## Hf$_{2}$Si$_{3}$ (112) [Pmmn]
r²SCAN+rVV10 results
work function: 4.37 eV

## Tl$_{2}$Si$_{2}$O$_{5}$ [Fm$\bar{3}$]
DFT (r2SCAN) results
density: 4.87 g/cm³
energy above competing phases: -7 meV/atom
cohesive energy: 5.40 eV/atom